At the PET-OMat-S (machine-learned potential) level, Mg3Cd2Zn3Te8 (Cmm2) (remark: without LO-TO splitting) shows a highest-frequency Γ mode without LO–TO splitting of 272 1/cm. According to rVV10, ordered GeS0.25Se0.75 (Pm) (+3.6% strain along [100], no Poisson relaxation) (remark: without LO-TO splitting) has a highest-frequency Γ mode without LO–TO splitting of 273 1/cm.